According to DFT-LDA, Ni2Al in I4/mmm has an atomic volume of 10.9 Å³/atom.